Computed values

monoclinic hafnia in P2$_{1}$/c, $\mathrm{N_{O}}$-$\mathrm{Sn_{Hf}}$ pair, charge +2, spin 1/2, on the O site with 3 Hf at a mean 2.08 Å, about C1 symmetry, nucleus: Hf with 7 O at 2.05 to 2.26 Å, 3.06 Å from the atom with the most spin / HSE06 (remark: the isotropic part lacks core polarization) / ¹⁷⁷Hf principal hyperfine coupling constant (smallest in magnitude) 14.8 MHz / ¹⁷⁷Hf HFC principal value A$_{ii}$ (second largest in magnitude) 14.9 MHz / ¹⁷⁷Hf principal hyperfine coupling constant (largest in magnitude) 19.3 MHz